Computed values

Formula, Theory, Remark, Hirshfeld (stockholder) charge of scandium in the product [e], Hirshfeld (stockholder) charge of silicon in the product [e]
gas-phase insertion ScCp2Cl + SiH2 → Sc(SiH2Cl)Cp2, ωB97X-D3(BJ), the bond is only partly broken in the product, 0.30, 0.09